Calculated properties

At the DFT-r2SCAN level, CaRh2O4 (Fd-3m) shows a vibrational Helmholtz energy A_vib at 50 K of 69 meV atom⁻¹, a vibrational Helmholtz energy A_vib at 100 K of 68 meV atom⁻¹, a vibrational Helmholtz energy A_vib at 200 K of 61 meV atom⁻¹, a vibrational Helmholtz energy A_vib at 298 K of 46 meV atom⁻¹, a vibrational Helmholtz energy A_vib at 600 K of -33 meV atom⁻¹ and a vibrational Helmholtz energy A_vib at 1000 K of -194 meV atom⁻¹.